First-principles data

* Σ43 (335)[1-10] symmetric tilt grain boundary in diamond-cubic Si: DFT-HSE06 (remark: from thin grains and few k-points, so it can be tenths of an eV off; may depend on the cell's size) calculated bandgap 1.39 eV, highest occupied state energy referenced to the bulk valence-band maximum -0.12 eV, E<sub>LUL</sub> − E<sub>CBM</sub>,bulk 0.13 eV
* AlN (P63mc), ordered alloy with In on 1 of 8 Al sites, wurtzite structure, neutral Al7InN8 cell of symmetry P3m1, in tension along [0001], other stresses relaxed: HSE06 on r²SCAN geometries (remark: on a coarse k-mesh that may miss the band edges) bandgap between the highest occupied and lowest unoccupied states at the maximum of the r2SCAN stress–strain curve (zero if the guest species contributes free carriers) 2.97 eV